Computed values

Zr2Ga3 (No. 43) (r2SCAN structure, axes c < a < b) was studied in r²SCAN, where its ρλ along the a axis at constant λ equals 22.9 ×10⁻¹⁶ Ω m², its resistivity–mean free path product for transport along b, constant-λ approximation equals 26.8 ×10⁻¹⁶ Ω m², its c-axis ρ₀λ figure of merit in the constant-mean-free-path approximation equals 13.7 ×10⁻¹⁶ Ω m² and its ρλ (constant λ, from direction-averaged σ) equals 19.5 ×10⁻¹⁶ Ω m².
the gas-phase dissociative electron attachment e⁻ + AsCl2(NEtMe) → AsCl2 + NEtMe⁻ was studied in CCSD(T)//ωB97X-D3(BJ) (remark: not checked against measurements), where its thermochemical threshold E_th(0 K) equals 2.01 eV.